Simulation summary

formula & space group & system & method & remark & result \\
\hline
reaction Cu(hfac)(cod)* → Cu(hfac)* + cod* on Al-terminated θ-CuAl2(001) precovered with 1.6 CH3CH(CH2)CH3 per nm² & - & 1.83 nm² cell, cod: 1,5-cyclooctadiene, hfac: hexafluoroacetylacetonate & optB88-vdW//rev-vdW-DF2 & the same calculation in rev-vdW-DF2 missed its lab check on clean surfaces' barriers; the layer has a lower arrangement that the search missed; the saddle has no imaginary mode on a rigid slab; the surface itself rearranges; the layer rearranges into a lower form than its reference; the clean surface's value is doubtful; further bonds break past the saddle & energy of the transition state less that on the clean surface, both relative to the gas -0.13 eV \\
β-gallium oxide & C2/m & defect pair of a lithium-for-gallium substitution and an aluminum-for-gallium substitution, charge 0, spin 1, on the Ga site with 4 O at a mean 1.84 Å and the Ga site with 6 O at a mean 2.00 Å, about C1 symmetry, nucleus: O with 3 Ga at 1.85 to 2.00 Å, 2.49 Å from the atom with the most spin & r²SCAN on HSE06 geometries & in a test radical the isotropic part was over 25% off the all-electron value & isotropic ¹⁷O hyperfine coupling a -19.3 MHz; axial ¹⁷O hyperfine coupling b (A∥ = a + 2b) -13.5 MHz \\